Calculated properties

[HSE06] V_O + F near the interface of a-SiO2 on a-InGaZnO4 (model 2), in the amorphous InGaZnO4, 6.4 Å away from interface 2 (remark: one site in one model; shallow levels aren't counted): stable charge across the gap of amorphous InGaZnO4 = 1 e
[transition-state theory on r2SCAN+rVV10 with RPBE's prefactor] Co monomer at an A step, the kind with square microfacets, on Co(0001) (remark: this method missed its lab check on barriers): rate per path of descending the step by a hop (25 °C) = 0.68 s⁻¹, rate per path of descending the step by a hop (100 °C) = 240 s⁻¹, rate per path of descending the step by a hop (250 °C) = 190000 s⁻¹, rate per path of descending the step by a hop (400 °C) = 7.8e+06 s⁻¹